Relaxed structures from a DFT study of an adlayer of atomic P on Rh(100)

They can include metastable forms and reference structures, such as a clean host or a free molecule. Learned potentials proposed many of the starting structures, and made any amorphous part.

A slab (PRh80), relaxed in rev-vdW-DF2 with the first 48 atoms held:
81
Lattice="10.7803 0 0 0 10.7803 0 0 0 22.5" pbc="T T F"
Rh 0 0 6
Rh 2.695 0 6
Rh 5.39 0 6
Rh 8.085 0 6
Rh 0 2.695 6
Rh 2.695 2.695 6
Rh 5.39 2.695 6
Rh 8.085 2.695 6
Rh 0 5.39 6
Rh 2.695 5.39 6
Rh 5.39 5.39 6
Rh 8.085 5.39 6
Rh 0 8.085 6
Rh 2.695 8.085 6
Rh 5.39 8.085 6
Rh 8.085 8.085 6
Rh 1.347 1.347 7.906
Rh 4.043 1.347 7.906
Rh 6.738 1.347 7.906
Rh 9.433 1.347 7.906
Rh 1.347 4.043 7.906
Rh 4.043 4.043 7.906
Rh 6.738 4.043 7.906
Rh 9.433 4.043 7.906
Rh 1.347 6.738 7.906
Rh 4.043 6.738 7.906
Rh 6.738 6.738 7.906
Rh 9.433 6.738 7.906
Rh 1.347 9.433 7.906
Rh 4.043 9.433 7.906
Rh 6.738 9.433 7.906
Rh 9.433 9.433 7.906
Rh 0 0 9.811
Rh 2.695 0 9.811
Rh 5.39 0 9.811
Rh 8.085 0 9.811
Rh 0 2.695 9.811
Rh 2.695 2.695 9.811
Rh 5.39 2.695 9.811
Rh 8.085 2.695 9.811
Rh 0 5.39 9.811
Rh 2.695 5.39 9.811
Rh 5.39 5.39 9.811
Rh 8.085 5.39 9.811
Rh 0 8.085 9.811
Rh 2.695 8.085 9.811
Rh 5.39 8.085 9.811
Rh 8.085 8.085 9.811
Rh 1.348 1.347 11.729
Rh 4.043 1.347 11.726
Rh 6.737 1.347 11.729
Rh 9.433 1.347 11.736
Rh 1.353 4.037 11.714
Rh 4.043 4.042 11.729
Rh 6.732 4.037 11.714
Rh 9.433 4.044 11.739
Rh 1.346 6.738 11.739
Rh 4.043 6.738 11.737
Rh 6.739 6.738 11.739
Rh 9.433 6.738 11.749
Rh 1.353 9.438 11.714
Rh 4.043 9.433 11.729
Rh 6.732 9.438 11.714
Rh 9.433 9.431 11.739
Rh 0.007 0.008 13.55
Rh 2.694 -0.001 13.552
Rh 8.079 0.008 13.55
Rh 0.007 2.687 13.551
Rh 2.694 2.696 13.552
Rh 5.391 2.696 13.552
Rh 8.078 2.687 13.55
Rh 0.034 5.356 13.64
Rh 2.703 5.383 13.55
Rh 5.383 5.383 13.55
Rh 8.051 5.356 13.64
Rh 0.034 8.119 13.64
Rh 2.703 8.092 13.55
Rh 5.383 8.092 13.55
Rh 8.051 8.119 13.639
Rh 5.391 10.779 13.552
P 9.433 6.737 14.847

A slab (P3Rh80), relaxed in rev-vdW-DF2 with the first 48 atoms held:
83
Lattice="10.7803 0 0 0 10.7803 0 0 0 22.5" pbc="T T F"
Rh 0 0 6
Rh 2.695 0 6
Rh 5.39 0 6
Rh 8.085 0 6
Rh 0 2.695 6
Rh 2.695 2.695 6
Rh 5.39 2.695 6
Rh 8.085 2.695 6
Rh 0 5.39 6
Rh 2.695 5.39 6
Rh 5.39 5.39 6
Rh 8.085 5.39 6
Rh 0 8.085 6
Rh 2.695 8.085 6
Rh 5.39 8.085 6
Rh 8.085 8.085 6
Rh 1.347 1.347 7.906
Rh 4.043 1.347 7.906
Rh 6.738 1.347 7.906
Rh 9.433 1.347 7.906
Rh 1.347 4.043 7.906
Rh 4.043 4.043 7.906
Rh 6.738 4.043 7.906
Rh 9.433 4.043 7.906
Rh 1.347 6.738 7.906
Rh 4.043 6.738 7.906
Rh 6.738 6.738 7.906
Rh 9.433 6.738 7.906
Rh 1.347 9.433 7.906
Rh 4.043 9.433 7.906
Rh 6.738 9.433 7.906
Rh 9.433 9.433 7.906
Rh 0 0 9.811
Rh 2.695 0 9.811
Rh 5.39 0 9.811
Rh 8.085 0 9.811
Rh 0 2.695 9.811
Rh 2.695 2.695 9.811
Rh 5.39 2.695 9.811
Rh 8.085 2.695 9.811
Rh 0 5.39 9.811
Rh 2.695 5.39 9.811
Rh 5.39 5.39 9.811
Rh 8.085 5.39 9.811
Rh 0 8.085 9.811
Rh 2.695 8.085 9.811
Rh 5.39 8.085 9.811
Rh 8.085 8.085 9.811
Rh 1.349 1.347 11.732
Rh 4.043 1.348 11.733
Rh 6.736 1.347 11.732
Rh 9.433 1.348 11.739
Rh 1.354 4.036 11.682
Rh 4.042 4.04 11.733
Rh 6.731 4.035 11.682
Rh 9.432 4.04 11.738
Rh 1.35 6.737 11.737
Rh 4.043 6.737 11.74
Rh 6.735 6.737 11.736
Rh 9.433 6.738 11.742
Rh 1.353 9.439 11.681
Rh 4.042 9.434 11.733
Rh 6.731 9.439 11.682
Rh 9.432 9.435 11.738
Rh 2.695 0.001 13.543
Rh 5.388 0.001 13.542
Rh 2.695 2.693 13.542
Rh 5.389 2.692 13.542
Rh 0.037 2.719 13.623
Rh 8.046 2.72 13.622
Rh 5.414 5.35 13.622
Rh 0.019 5.369 13.612
Rh 2.668 5.351 13.622
Rh 8.063 5.37 13.611
Rh 0.02 8.104 13.614
Rh 2.669 8.122 13.622
Rh 5.415 8.122 13.623
Rh 8.064 8.105 13.612
Rh 0.036 10.754 13.622
Rh 8.046 10.755 13.622
P 9.432 1.345 14.837
P 4.04 6.737 14.836
P 9.432 6.737 14.864

A slab (P3Rh80), relaxed in rev-vdW-DF2 with the first 48 atoms held:
83
Lattice="10.7803 0 0 0 10.7803 0 0 0 22.5" pbc="T T F"
Rh 0 0 6
Rh 2.695 0 6
Rh 5.39 0 6
Rh 8.085 0 6
Rh 0 2.695 6
Rh 2.695 2.695 6
Rh 5.39 2.695 6
Rh 8.085 2.695 6
Rh 0 5.39 6
Rh 2.695 5.39 6
Rh 5.39 5.39 6
Rh 8.085 5.39 6
Rh 0 8.085 6
Rh 2.695 8.085 6
Rh 5.39 8.085 6
Rh 8.085 8.085 6
Rh 1.347 1.347 7.906
Rh 4.043 1.347 7.906
Rh 6.738 1.347 7.906
Rh 9.433 1.347 7.906
Rh 1.347 4.043 7.906
Rh 4.043 4.043 7.906
Rh 6.738 4.043 7.906
Rh 9.433 4.043 7.906
Rh 1.347 6.738 7.906
Rh 4.043 6.738 7.906
Rh 6.738 6.738 7.906
Rh 9.433 6.738 7.906
Rh 1.347 9.433 7.906
Rh 4.043 9.433 7.906
Rh 6.738 9.433 7.906
Rh 9.433 9.433 7.906
Rh 0 0 9.811
Rh 2.695 0 9.811
Rh 5.39 0 9.811
Rh 8.085 0 9.811
Rh 0 2.695 9.811
Rh 2.695 2.695 9.811
Rh 5.39 2.695 9.811
Rh 8.085 2.695 9.811
Rh 0 5.39 9.811
Rh 2.695 5.39 9.811
Rh 5.39 5.39 9.811
Rh 8.085 5.39 9.811
Rh 0 8.085 9.811
Rh 2.695 8.085 9.811
Rh 5.39 8.085 9.811
Rh 8.085 8.085 9.811
Rh 1.347 1.347 11.725
Rh 4.031 1.347 11.695
Rh 6.737 1.348 11.734
Rh 9.444 1.348 11.694
Rh 1.347 4.043 11.734
Rh 4.047 4.036 11.717
Rh 6.738 4.041 11.741
Rh 9.429 4.037 11.717
Rh 1.348 6.738 11.741
Rh 4.029 6.738 11.704
Rh 6.737 6.738 11.738
Rh 9.447 6.738 11.702
Rh 1.347 9.433 11.734
Rh 4.046 9.439 11.717
Rh 6.737 9.435 11.741
Rh 9.429 9.439 11.718
Rh 0.001 0.018 13.541
Rh 2.695 0.015 13.54
Rh 0.001 2.679 13.541
Rh 2.695 2.678 13.54
Rh 5.355 0.019 13.618
Rh 8.121 0.018 13.62
Rh 5.356 2.678 13.619
Rh 8.121 2.675 13.62
Rh 2.72 5.361 13.622
Rh 5.366 5.408 13.614
Rh 8.111 5.407 13.614
Rh 10.754 5.364 13.622
Rh 2.721 8.112 13.622
Rh 5.365 8.069 13.613
Rh 8.11 8.066 13.614
Rh 10.754 8.113 13.621
P 1.348 6.738 14.849
P 6.74 4.035 14.854
P 6.739 9.44 14.854

A slab (P3Rh80), relaxed in rev-vdW-DF2 with the first 48 atoms held:
83
Lattice="10.7803 0 0 0 10.7803 0 0 0 22.5" pbc="T T F"
Rh 0 0 6
Rh 2.695 0 6
Rh 5.39 0 6
Rh 8.085 0 6
Rh 0 2.695 6
Rh 2.695 2.695 6
Rh 5.39 2.695 6
Rh 8.085 2.695 6
Rh 0 5.39 6
Rh 2.695 5.39 6
Rh 5.39 5.39 6
Rh 8.085 5.39 6
Rh 0 8.085 6
Rh 2.695 8.085 6
Rh 5.39 8.085 6
Rh 8.085 8.085 6
Rh 1.347 1.347 7.906
Rh 4.043 1.347 7.906
Rh 6.738 1.347 7.906
Rh 9.433 1.347 7.906
Rh 1.347 4.043 7.906
Rh 4.043 4.043 7.906
Rh 6.738 4.043 7.906
Rh 9.433 4.043 7.906
Rh 1.347 6.738 7.906
Rh 4.043 6.738 7.906
Rh 6.738 6.738 7.906
Rh 9.433 6.738 7.906
Rh 1.347 9.433 7.906
Rh 4.043 9.433 7.906
Rh 6.738 9.433 7.906
Rh 9.433 9.433 7.906
Rh 0 0 9.811
Rh 2.695 0 9.811
Rh 5.39 0 9.811
Rh 8.085 0 9.811
Rh 0 2.695 9.811
Rh 2.695 2.695 9.811
Rh 5.39 2.695 9.811
Rh 8.085 2.695 9.811
Rh 0 5.39 9.811
Rh 2.695 5.39 9.811
Rh 5.39 5.39 9.811
Rh 8.085 5.39 9.811
Rh 0 8.085 9.811
Rh 2.695 8.085 9.811
Rh 5.39 8.085 9.811
Rh 8.085 8.085 9.811
Rh 6.733 1.35 11.729
Rh 1.353 1.35 11.729
Rh 4.043 1.35 11.733
Rh 1.346 4.043 11.731
Rh 6.739 4.043 11.731
Rh 4.043 4.063 11.685
Rh 9.433 4.055 11.703
Rh 1.356 6.727 11.708
Rh 4.042 6.743 11.722
Rh 6.729 6.726 11.708
Rh 9.432 6.736 11.73
Rh 1.346 9.431 11.744
Rh 4.042 9.422 11.7
Rh 6.739 9.43 11.743
Rh 9.433 9.424 11.715
Rh 9.433 1.344 11.752
Rh 0 5.384 13.541
Rh 2.702 5.402 13.54
Rh 5.386 5.402 13.54
Rh 8.088 5.384 13.541
Rh 2.709 8.079 13.541
Rh 5.378 8.079 13.541
Rh 2.723 2.741 13.609
Rh 5.365 2.741 13.608
Rh 8.095 2.718 13.62
Rh 10.769 2.722 13.621
Rh 0.028 8.044 13.618
Rh 8.058 8.044 13.618
Rh 2.716 10.76 13.621
Rh 5.37 10.763 13.621
Rh 0.002 10.766 13.713
Rh 8.082 10.765 13.711
P 1.397 1.394 14.885
P 6.688 1.391 14.889
P 9.433 9.329 14.923

A slab (P3Rh80), relaxed in rev-vdW-DF2 with the first 48 atoms held:
83
Lattice="10.7803 0 0 0 10.7803 0 0 0 22.5" pbc="T T F"
Rh 0 0 6
Rh 2.695 0 6
Rh 5.39 0 6
Rh 8.085 0 6
Rh 0 2.695 6
Rh 2.695 2.695 6
Rh 5.39 2.695 6
Rh 8.085 2.695 6
Rh 0 5.39 6
Rh 2.695 5.39 6
Rh 5.39 5.39 6
Rh 8.085 5.39 6
Rh 0 8.085 6
Rh 2.695 8.085 6
Rh 5.39 8.085 6
Rh 8.085 8.085 6
Rh 1.347 1.347 7.906
Rh 4.043 1.347 7.906
Rh 6.738 1.347 7.906
Rh 9.433 1.347 7.906
Rh 1.347 4.043 7.906
Rh 4.043 4.043 7.906
Rh 6.738 4.043 7.906
Rh 9.433 4.043 7.906
Rh 1.347 6.738 7.906
Rh 4.043 6.738 7.906
Rh 6.738 6.738 7.906
Rh 9.433 6.738 7.906
Rh 1.347 9.433 7.906
Rh 4.043 9.433 7.906
Rh 6.738 9.433 7.906
Rh 9.433 9.433 7.906
Rh 0 0 9.811
Rh 2.695 0 9.811
Rh 5.39 0 9.811
Rh 8.085 0 9.811
Rh 0 2.695 9.811
Rh 2.695 2.695 9.811
Rh 5.39 2.695 9.811
Rh 8.085 2.695 9.811
Rh 0 5.39 9.811
Rh 2.695 5.39 9.811
Rh 5.39 5.39 9.811
Rh 8.085 5.39 9.811
Rh 0 8.085 9.811
Rh 2.695 8.085 9.811
Rh 5.39 8.085 9.811
Rh 8.085 8.085 9.811
Rh 9.43 1.345 11.741
Rh 1.352 1.353 11.713
Rh 4.04 1.35 11.733
Rh 6.734 1.352 11.727
Rh 1.34 4.035 11.708
Rh 6.742 4.036 11.714
Rh 9.438 4.047 11.713
Rh 4.032 4.055 11.709
Rh 1.36 6.727 11.709
Rh 4.045 6.74 11.74
Rh 6.734 6.731 11.72
Rh 9.435 6.735 11.732
Rh 1.341 9.437 11.714
Rh 4.036 9.429 11.72
Rh 6.746 9.441 11.728
Rh 9.438 9.429 11.727
Rh 2.688 0.009 13.539
Rh 0.008 2.703 13.541
Rh 2.676 2.692 13.538
Rh 8.094 5.383 13.539
Rh 10.777 5.371 13.538
Rh 0.033 0.012 13.626
Rh 5.348 2.731 13.609
Rh 8.097 2.728 13.626
Rh 2.665 5.36 13.625
Rh 5.423 5.374 13.619
Rh 0.036 8.043 13.609
Rh 2.679 8.118 13.619
Rh 5.417 8.112 13.617
Rh 8.08 8.057 13.62
Rh 5.362 10.775 13.62
Rh 8.083 10.778 13.711
P 4.039 6.734 14.849
P 6.692 1.4 14.887
P 9.485 9.387 14.887

A slab (P6Rh80), relaxed in rev-vdW-DF2 with the first 48 atoms held:
86
Lattice="10.7803 0 0 0 10.7803 0 0 0 22.5" pbc="T T F"
Rh 0 0 6
Rh 2.695 0 6
Rh 5.39 0 6
Rh 8.085 0 6
Rh 0 2.695 6
Rh 2.695 2.695 6
Rh 5.39 2.695 6
Rh 8.085 2.695 6
Rh 0 5.39 6
Rh 2.695 5.39 6
Rh 5.39 5.39 6
Rh 8.085 5.39 6
Rh 0 8.085 6
Rh 2.695 8.085 6
Rh 5.39 8.085 6
Rh 8.085 8.085 6
Rh 1.347 1.347 7.906
Rh 4.043 1.347 7.906
Rh 6.738 1.347 7.906
Rh 9.433 1.347 7.906
Rh 1.347 4.043 7.906
Rh 4.043 4.043 7.906
Rh 6.738 4.043 7.906
Rh 9.433 4.043 7.906
Rh 1.347 6.738 7.906
Rh 4.043 6.738 7.906
Rh 6.738 6.738 7.906
Rh 9.433 6.738 7.906
Rh 1.347 9.433 7.906
Rh 4.043 9.433 7.906
Rh 6.738 9.433 7.906
Rh 9.433 9.433 7.906
Rh 0 0 9.811
Rh 2.695 0 9.811
Rh 5.39 0 9.811
Rh 8.085 0 9.811
Rh 0 2.695 9.811
Rh 2.695 2.695 9.811
Rh 5.39 2.695 9.811
Rh 8.085 2.695 9.811
Rh 0 5.39 9.811
Rh 2.695 5.39 9.811
Rh 5.39 5.39 9.811
Rh 8.085 5.39 9.811
Rh 0 8.085 9.811
Rh 2.695 8.085 9.811
Rh 5.39 8.085 9.811
Rh 8.085 8.085 9.811
Rh 4.042 1.348 11.65
Rh 9.432 1.347 11.65
Rh 1.347 1.348 11.726
Rh 6.738 1.347 11.725
Rh 1.347 4.03 11.703
Rh 4.042 4.044 11.743
Rh 6.737 4.031 11.703
Rh 9.432 4.044 11.743
Rh 4.043 6.738 11.691
Rh 9.433 6.738 11.691
Rh 1.348 9.444 11.703
Rh 4.043 9.431 11.743
Rh 6.737 9.445 11.703
Rh 9.433 9.431 11.743
Rh 1.347 6.737 11.756
Rh 6.737 6.738 11.756
Rh 2.718 0.026 13.592
Rh 5.367 0.028 13.591
Rh 8.108 0.026 13.592
Rh 10.757 0.029 13.591
Rh 2.719 2.667 13.591
Rh 5.367 2.668 13.591
Rh 8.11 2.667 13.592
Rh 10.758 2.669 13.591
Rh 2.695 5.383 13.691
Rh 5.388 5.382 13.691
Rh 8.085 5.383 13.691
Rh 10.779 5.384 13.691
Rh 2.696 8.092 13.691
Rh 5.39 8.092 13.692
Rh 8.086 8.091 13.69
Rh 10.779 8.094 13.693
P 1.347 3.941 14.906
P 6.739 3.943 14.906
P 1.348 9.534 14.906
P 6.738 9.534 14.906
P 4.042 6.737 14.978
P 9.432 6.738 14.98

A slab (P6Rh80), relaxed in rev-vdW-DF2 with the first 48 atoms held:
86
Lattice="10.7803 0 0 0 10.7803 0 0 0 22.5" pbc="T T F"
Rh 0 0 6
Rh 2.695 0 6
Rh 5.39 0 6
Rh 8.085 0 6
Rh 0 2.695 6
Rh 2.695 2.695 6
Rh 5.39 2.695 6
Rh 8.085 2.695 6
Rh 0 5.39 6
Rh 2.695 5.39 6
Rh 5.39 5.39 6
Rh 8.085 5.39 6
Rh 0 8.085 6
Rh 2.695 8.085 6
Rh 5.39 8.085 6
Rh 8.085 8.085 6
Rh 1.347 1.347 7.906
Rh 4.043 1.347 7.906
Rh 6.738 1.347 7.906
Rh 9.433 1.347 7.906
Rh 1.347 4.043 7.906
Rh 4.043 4.043 7.906
Rh 6.738 4.043 7.906
Rh 9.433 4.043 7.906
Rh 1.347 6.738 7.906
Rh 4.043 6.738 7.906
Rh 6.738 6.738 7.906
Rh 9.433 6.738 7.906
Rh 1.347 9.433 7.906
Rh 4.043 9.433 7.906
Rh 6.738 9.433 7.906
Rh 9.433 9.433 7.906
Rh 0 0 9.811
Rh 2.695 0 9.811
Rh 5.39 0 9.811
Rh 8.085 0 9.811
Rh 0 2.695 9.811
Rh 2.695 2.695 9.811
Rh 5.39 2.695 9.811
Rh 8.085 2.695 9.811
Rh 0 5.39 9.811
Rh 2.695 5.39 9.811
Rh 5.39 5.39 9.811
Rh 8.085 5.39 9.811
Rh 0 8.085 9.811
Rh 2.695 8.085 9.811
Rh 5.39 8.085 9.811
Rh 8.085 8.085 9.811
Rh 4.045 1.346 11.741
Rh 6.736 1.349 11.702
Rh 1.355 1.353 11.684
Rh 1.349 4.044 11.733
Rh 6.739 4.041 11.741
Rh 4.034 4.051 11.672
Rh 9.438 4.05 11.684
Rh 1.356 6.729 11.672
Rh 4.04 6.735 11.732
Rh 6.732 6.73 11.684
Rh 9.431 6.74 11.741
Rh 1.345 9.434 11.74
Rh 4.035 9.427 11.684
Rh 9.434 9.431 11.702
Rh 9.435 1.35 11.755
Rh 6.735 9.43 11.755
Rh 2.694 5.389 13.527
Rh 2.721 2.724 13.602
Rh 5.38 2.705 13.596
Rh 0.029 5.416 13.603
Rh 5.359 5.363 13.601
Rh 0.01 8.075 13.596
Rh 2.668 8.054 13.601
Rh 0.01 0.011 13.692
Rh 8.084 -0.001 13.701
Rh 0.014 2.71 13.669
Rh 8.096 2.706 13.692
Rh 8.084 5.389 13.67
Rh 5.374 8.069 13.669
Rh 8.071 8.072 13.691
Rh 2.694 10.779 13.669
Rh 5.377 10.767 13.691
P 1.402 1.401 14.939
P 6.694 1.388 14.944
P 9.487 4.098 14.94
P 6.681 6.679 14.939
P 3.985 9.376 14.938
P 9.473 9.389 14.944

A slab (P6Rh80), relaxed in rev-vdW-DF2 with the first 48 atoms held:
86
Lattice="10.7803 0 0 0 10.7803 0 0 0 22.5" pbc="T T F"
Rh 0 0 6
Rh 2.695 0 6
Rh 5.39 0 6
Rh 8.085 0 6
Rh 0 2.695 6
Rh 2.695 2.695 6
Rh 5.39 2.695 6
Rh 8.085 2.695 6
Rh 0 5.39 6
Rh 2.695 5.39 6
Rh 5.39 5.39 6
Rh 8.085 5.39 6
Rh 0 8.085 6
Rh 2.695 8.085 6
Rh 5.39 8.085 6
Rh 8.085 8.085 6
Rh 1.347 1.347 7.906
Rh 4.043 1.347 7.906
Rh 6.738 1.347 7.906
Rh 9.433 1.347 7.906
Rh 1.347 4.043 7.906
Rh 4.043 4.043 7.906
Rh 6.738 4.043 7.906
Rh 9.433 4.043 7.906
Rh 1.347 6.738 7.906
Rh 4.043 6.738 7.906
Rh 6.738 6.738 7.906
Rh 9.433 6.738 7.906
Rh 1.347 9.433 7.906
Rh 4.043 9.433 7.906
Rh 6.738 9.433 7.906
Rh 9.433 9.433 7.906
Rh 0 0 9.811
Rh 2.695 0 9.811
Rh 5.39 0 9.811
Rh 8.085 0 9.811
Rh 0 2.695 9.811
Rh 2.695 2.695 9.811
Rh 5.39 2.695 9.811
Rh 8.085 2.695 9.811
Rh 0 5.39 9.811
Rh 2.695 5.39 9.811
Rh 5.39 5.39 9.811
Rh 8.085 5.39 9.811
Rh 0 8.085 9.811
Rh 2.695 8.085 9.811
Rh 5.39 8.085 9.811
Rh 8.085 8.085 9.811
Rh 1.347 1.347 11.667
Rh 4.045 1.348 11.744
Rh 6.738 1.348 11.678
Rh 9.431 1.347 11.744
Rh 1.348 4.045 11.744
Rh 4.043 4.042 11.7
Rh 6.738 4.04 11.744
Rh 9.433 4.043 11.701
Rh 1.348 6.738 11.677
Rh 4.041 6.738 11.744
Rh 6.738 6.738 11.667
Rh 9.435 6.738 11.744
Rh 1.347 9.431 11.744
Rh 4.043 9.433 11.7
Rh 6.738 9.434 11.744
Rh 9.433 9.433 11.7
Rh 5.404 0.014 13.611
Rh 8.072 0.014 13.611
Rh 5.404 2.682 13.611
Rh 8.072 2.682 13.612
Rh 0.014 5.404 13.611
Rh 2.682 5.404 13.612
Rh 0.013 8.072 13.612
Rh 2.681 8.072 13.612
Rh 0.007 0.007 13.671
Rh 2.689 0.007 13.671
Rh 0.007 2.689 13.671
Rh 2.689 2.688 13.671
Rh 5.397 5.397 13.671
Rh 8.079 5.397 13.671
Rh 5.396 8.079 13.671
Rh 8.078 8.079 13.671
P 4.043 4.043 14.909
P 9.433 4.043 14.91
P 4.042 9.432 14.91
P 9.434 9.432 14.909
P 1.348 1.348 14.978
P 6.738 6.737 14.977

A slab (P6Rh80), relaxed in rev-vdW-DF2 with the first 48 atoms held:
86
Lattice="10.7803 0 0 0 10.7803 0 0 0 22.5" pbc="T T F"
Rh 0 0 6
Rh 2.695 0 6
Rh 5.39 0 6
Rh 8.085 0 6
Rh 0 2.695 6
Rh 2.695 2.695 6
Rh 5.39 2.695 6
Rh 8.085 2.695 6
Rh 0 5.39 6
Rh 2.695 5.39 6
Rh 5.39 5.39 6
Rh 8.085 5.39 6
Rh 0 8.085 6
Rh 2.695 8.085 6
Rh 5.39 8.085 6
Rh 8.085 8.085 6
Rh 1.347 1.347 7.906
Rh 4.043 1.347 7.906
Rh 6.738 1.347 7.906
Rh 9.433 1.347 7.906
Rh 1.347 4.043 7.906
Rh 4.043 4.043 7.906
Rh 6.738 4.043 7.906
Rh 9.433 4.043 7.906
Rh 1.347 6.738 7.906
Rh 4.043 6.738 7.906
Rh 6.738 6.738 7.906
Rh 9.433 6.738 7.906
Rh 1.347 9.433 7.906
Rh 4.043 9.433 7.906
Rh 6.738 9.433 7.906
Rh 9.433 9.433 7.906
Rh 0 0 9.811
Rh 2.695 0 9.811
Rh 5.39 0 9.811
Rh 8.085 0 9.811
Rh 0 2.695 9.811
Rh 2.695 2.695 9.811
Rh 5.39 2.695 9.811
Rh 8.085 2.695 9.811
Rh 0 5.39 9.811
Rh 2.695 5.39 9.811
Rh 5.39 5.39 9.811
Rh 8.085 5.39 9.811
Rh 0 8.085 9.811
Rh 2.695 8.085 9.811
Rh 5.39 8.085 9.811
Rh 8.085 8.085 9.811
Rh 4.041 1.347 11.739
Rh 9.434 1.347 11.739
Rh 1.347 1.366 11.71
Rh 6.738 1.353 11.716
Rh 1.347 4.039 11.742
Rh 4.027 4.046 11.681
Rh 6.738 4.034 11.728
Rh 9.448 4.046 11.681
Rh 1.347 6.723 11.686
Rh 6.738 6.719 11.697
Rh 4.055 6.75 11.71
Rh 9.42 6.75 11.71
Rh 1.347 9.435 11.733
Rh 4.045 9.429 11.69
Rh 9.43 9.429 11.69
Rh 6.738 9.429 11.753
Rh 5.37 2.709 13.596
Rh 8.106 2.709 13.596
Rh 2.723 5.43 13.583
Rh 5.366 5.362 13.588
Rh 8.109 5.362 13.588
Rh 10.752 5.43 13.583
Rh 0.012 8.073 13.589
Rh 2.683 8.073 13.589
Rh 2.716 2.714 13.716
Rh 10.759 2.714 13.716
Rh 5.388 8.061 13.683
Rh 8.087 8.061 13.683
Rh 2.698 10.773 13.664
Rh 5.382 10.773 13.703
Rh 8.094 10.773 13.704
Rh 10.777 10.773 13.664
P 6.738 1.426 14.915
P 1.347 4.231 14.928
P 6.738 6.631 14.908
P 4.004 9.377 14.947
P 9.471 9.377 14.947
P 1.348 1.282 14.975

A slab (P7Rh80), relaxed in rev-vdW-DF2 with the first 48 atoms held:
87
Lattice="10.7803 0 0 0 10.7803 0 0 0 22.5" pbc="T T F"
Rh 0 0 6
Rh 2.695 0 6
Rh 5.39 0 6
Rh 8.085 0 6
Rh 0 2.695 6
Rh 2.695 2.695 6
Rh 5.39 2.695 6
Rh 8.085 2.695 6
Rh 0 5.39 6
Rh 2.695 5.39 6
Rh 5.39 5.39 6
Rh 8.085 5.39 6
Rh 0 8.085 6
Rh 2.695 8.085 6
Rh 5.39 8.085 6
Rh 8.085 8.085 6
Rh 1.347 1.347 7.906
Rh 4.043 1.347 7.906
Rh 6.738 1.347 7.906
Rh 9.433 1.347 7.906
Rh 1.347 4.043 7.906
Rh 4.043 4.043 7.906
Rh 6.738 4.043 7.906
Rh 9.433 4.043 7.906
Rh 1.347 6.738 7.906
Rh 4.043 6.738 7.906
Rh 6.738 6.738 7.906
Rh 9.433 6.738 7.906
Rh 1.347 9.433 7.906
Rh 4.043 9.433 7.906
Rh 6.738 9.433 7.906
Rh 9.433 9.433 7.906
Rh 0 0 9.811
Rh 2.695 0 9.811
Rh 5.39 0 9.811
Rh 8.085 0 9.811
Rh 0 2.695 9.811
Rh 2.695 2.695 9.811
Rh 5.39 2.695 9.811
Rh 8.085 2.695 9.811
Rh 0 5.39 9.811
Rh 2.695 5.39 9.811
Rh 5.39 5.39 9.811
Rh 8.085 5.39 9.811
Rh 0 8.085 9.811
Rh 2.695 8.085 9.811
Rh 5.39 8.085 9.811
Rh 8.085 8.085 9.811
Rh 1.347 1.347 11.668
Rh 6.737 1.347 11.692
Rh 1.347 4.043 11.739
Rh 4.037 4.048 11.685
Rh 9.438 4.049 11.685
Rh 1.347 6.737 11.654
Rh 4.042 6.737 11.738
Rh 6.738 6.737 11.668
Rh 9.433 6.738 11.74
Rh 1.347 9.432 11.739
Rh 4.037 9.427 11.684
Rh 9.438 9.427 11.684
Rh 4.043 1.347 11.752
Rh 9.431 1.347 11.752
Rh 6.737 4.042 11.752
Rh 6.737 9.433 11.752
Rh 0.02 5.407 13.594
Rh 2.675 5.409 13.593
Rh 0.02 8.064 13.593
Rh 2.675 8.065 13.592
Rh 0.005 2.693 13.669
Rh 2.687 2.695 13.67
Rh 5.384 2.7 13.69
Rh 8.09 2.701 13.69
Rh 5.388 5.396 13.671
Rh 8.085 5.396 13.669
Rh 5.39 8.078 13.669
Rh 8.083 8.078 13.67
Rh 0.005 10.778 13.67
Rh 2.689 10.779 13.669
Rh 5.383 10.773 13.691
Rh 8.092 10.773 13.689
P 3.991 4.091 14.936
P 9.483 4.091 14.935
P 3.991 9.38 14.935
P 9.484 9.379 14.935
P 1.347 1.345 14.969
P 6.737 1.345 14.97
P 6.737 6.736 14.97
